DFT results

formula; space group; system; theory; remark; E_form [eV/atom]
tetragonal In2NBi; No. 129; -; AM05; doubtful: it includes the strain energy of another functional's geometry; 0.32
tetragonal beryllium telluride; No. 136; -; PBEsol; -; -0.28
cubic TaCu2; No. 227; -; r2SCAN; -; 0.16
tetragonal Ca2LaIn9; No. 139; -; PBEsol; -; -0.41
orthorhombic ordered AlP0.2As0.6Sb0.2; No. 21; C2 order with 40% unlike pairs; PBEsol+D3(BJ); -; -0.30
palmierite-type Ba3Nb2O8; R-3m; -; SevenNet-0 (machine-learned potential); -; -2.88
cubic LuMn4Cu3O12; No. 204; -; PBEsol; doubtful; -1.66
monoclinic ordered Ta0.5Nb1.5CoSi2; No. 5; -; PBEsol; -; -0.76